Computed values

Crystal & Space group & System & Functional & Result \\
\hline
MoWTa & Fmm2 & biaxial ε$_∥$ = +3%, (001) plane & PBE & V/N 17.2 Å³ per atom \\
FeNi & R$\bar{3}$m & biaxial ε$_∥$ = +1.5%, (0001) plane & EAM (force field) & elastic strain energy 5.269 meV/atom; average in-plane stress (tensile positive) 4.943 GPa \\